{"compound": "orthorhombic SrPb2NpO8", "space_group": "No. 65", "method": "r2SCAN shifted to the HSE06 gap", "n (E ∥ a, λ = 589 nm)": 2.20, "nb(589 nm)": 2.30, "refractive index at 589 nm for light polarized along c": 2.40}
{"compound": "tetragonal Cs2NbSBr5", "space_group": "No. 107", "method": "r2SCAN+rVV10", "atomic volume [Å^3/atom]": 33.2}
{"compound": "orthorhombic Sr2YS3", "space_group": "No. 70", "method": "r2SCAN+rVV10", "avg. Bader charge (Sr) [e]": 1.43, "avg. Bader charge (Y) [e]": 1.88, "avg. Bader charge (S) [e]": -1.58}
{"compound": "tetragonal TaMnRh2", "space_group": "No. 139", "method": "r2SCAN + SOC", "magnetic anisotropy energy density [MJ/m³]": -0.22, "E_MAE [meV per magnetic atom]": -0.082}
{"compound": "triclinic Cs3Mo4O4(PO4)3", "space_group": "No. 1", "method": "r2SCAN+U", "E_f [eV atom⁻¹]": -2.31}
{"compound": "LaSc2Zr", "space_group": "R3m", "method": "r2SCAN meta-GGA", "closest Sc–Zr contact distance [Å]": 3.16, "shortest La–La distance [Å]": 3.38}
{"compound": "hexagonal BaGaSn", "space_group": "No. 187", "system": "119Sn Mössbauer effect", "method": "r2SCAN meta-GGA", "isomer shift at Sn nuclei (CaSnO3 or SnO2 standard) [mm/s]": 1.87, "Sn quadrupole splitting [mm/s]": 0.95, "electric field gradient (EFG) Vzz at tin nuclei [×10²¹ V/m²]": -11.4, "asymmetry parameter η of the Sn EFG tensor": 0.00}
{"compound": "monoclinic La2ONBr", "space_group": "No. 12", "method": "r2SCAN meta-GGA", "atomic volume [Å^3/atom]": 23.1}
{"compound": "orthorhombic LiSmGe2", "space_group": "No. 62", "method": "r2SCAN meta-GGA", "remark": "metallic, and in good metals electrons carry most of the heat", "bulk/shear modulus ratio": 1.39, "compressional wave velocity [km/s]": 4.45, "transverse sound velocity [km/s]": 2.69, "Debye velocity [km/s]": 2.98, "Debye characteristic temperature [K]": 326, "minimum lattice thermal conductivity [W/(m K)]": 0.74}
{"compound": "monoclinic FrAl5S8", "space_group": "No. 12", "method": "r2SCAN meta-GGA", "per-atom electron population of the occupied Al(3p) states": 1.7, "per-atom electron population of the occupied S(3p) states": 4.8, "normalized first moment of the occupied S 3p projected density of states about the VBM [eV]": -2.28}
{"compound": "monoclinic BaVMoO6", "space_group": "No. 5", "method": "r2SCAN+U", "E_above_hull [meV per atom]": 91, "mass density [g cm⁻³]": 4.81}
{"compound": "monoclinic Li(NH3)B3H8", "space_group": "No. 9", "method": "r2SCAN+rVV10", "calculated smallest direct band-gap energy Eg,dir [eV]": 6.57}
{"compound": "Ba2YWO6", "space_group": "P42/m", "method": "r2SCAN+U", "bulk/shear modulus ratio": 2.13, "compressional wave velocity [km/s]": 5.73, "transverse sound velocity [km/s]": 3.08, "Debye velocity [km/s]": 3.44, "Debye characteristic temperature [K]": 416, "minimum lattice thermal conductivity [W/(m K)]": 1.1}
{"compound": "trigonal SrOsTeO6", "space_group": "No. 149", "method": "r2SCAN meta-GGA", "E_f [eV atom⁻¹]": -1.66}
{"compound": "tetragonal K4InBr4Cl", "space_group": "No. 87", "method": "r2SCAN+rVV10", "me* [mₑ]": 0.73}
{"compound": "Ti3CoPt", "space_group": "P21/m", "method": "r2SCAN meta-GGA", "average atomic basin volume of titanium from Bader analysis [Å³]": 10.9, "average atomic basin volume of cobalt from Bader analysis [Å³]": 16.4, "average atomic basin volume of platinum from Bader analysis [Å³]": 26.0}